Computed values

r2SCAN+rVV10 run on (101)-oriented alpha-cristobalite SiO2 with 4.9 Q3 Si-OH surface sites per nm², band of the torsion of OH bonded to Si (one mode per cell) at the reacting site before the step O-HfCl3* + HCOOH → O-HfCl2(O2CH)* + HCl (earlier: HfCl4 binds at O-H and loses Cl as HCl), 1.6 nm² cell (remark: such values missed their lab check in r2SCAN+rVV10) finished: band position (harmonic approximation) = 509 cm-1, harmonic frequency with H replaced by D = 369 cm-1
r2SCAN+rVV10 run on w-ZnO(0001) parallel-plate capacitor (RhAl(110) plates, shorted, V = 0), 8 cation planes thick, CsCl-type RhAl strained to fit the film, abrupt single-domain model, planes counted from the interface that the polarization points away from (remark: not checked against measurements; the electrode is strained by up to 6.0%) finished: N(E_F) in cation plane 1 = 0.026 per eV per cation, N(E_F) in cation plane 2 = 0.0048 per eV per cation, N(E_F) in cation plane 3 = 0.0020 per eV per cation, N(E_F) in cation plane 4 = 0.0010 per eV per cation, N(E_F) in cation plane 5 = 0.00054 per eV per cation, N(E_F) in cation plane 6 = 0.00077 per eV per cation
DD-r2SCAN run on theta-alumina, (F(O)–F(O)) defect complex, in its lowest form at each charge (remark: not checked against measurements) finished: relaxation volume of the defect with charge 0 = 5.8 Å^3, rate of change of formation energy with (001) in-plane biaxial tensile strain at charge 0 = -119 meV/%, formation energy change per unit tensile strain under [100] uniaxial stress, defect charge 0 = -25 meV/%
LAK on r2SCAN geometries run on amorphous In-Ga-Zn oxide (In:Ga:Zn = 3:2:1), O atom (bonded to 1 In and 2 Ga; 2.68 Å from the defect) at interstitial H (charge +1; as a hydroxyl; nearest metals Ga at 2.4 Å, Zn at 2.5 Å, Ga at 2.8 Å, Zn at 2.9 Å and Ga at 3.1 Å) (remark: such values missed their lab check; a learned potential made the glass; the sign means little, as η is near 1) finished: C_Q(¹⁷O) = -4.28 MHz
DD-PBE0 on HSE06 geometries run on wurtzite AlN [P63mc], C on N's site next to O on N's site, charge +1, spin 1/2, about C1 symmetry, nucleus: Al with 3 N at 1.87 to 1.91 Å and 1 C at 1.95 Å, 1.95 Å from the atom with the most spin (remark: the isotropic part lacks core polarization) finished: a_iso(²⁷Al) = -0.21 MHz, ²⁷Al anisotropic hyperfine constant b (A∥ = a + 2b) = 7.32 MHz
DFT (PBEsol) run on lone Ir adatom on an octahedrally coordinated (1T) ZrS2 monolayer (remark: the same calculation in r2SCAN+rVV10 missed its lab check on metal adatoms) finished: adatom binding energy relative to the free atom (negative = bound) = -6.555 eV
HSE06 on r2SCAN+rVV10 geometries run on phosphorus-doped TiO2 (anatase) with titanium vacancies (Ti sites per 16 f.u.: 4 substituted, 1 empty), lowest arrangement found, stress-free (remark: the same calculation in r2SCAN+rVV10 missed its lab check; the rutile cell can't hold a distortion that may lower it; these methods wrongly put other TiO2 phases below rutile) finished: energy with the rutile phase taken as zero = -48.0 meV per formula unit
DFT (r2SCAN) run on zinc oxide (ZnO), Sb(Zn), net spin 0 μB at charge +3 and 1 μB at charge +2, in a metastable form at charge +3 (remark: one charge is never the lowest (negative U); such barriers missed their lab check, and real ones can be far lower) finished: classical activation energy for hole capture at charge +2, from the CC diagram = 0.09 eV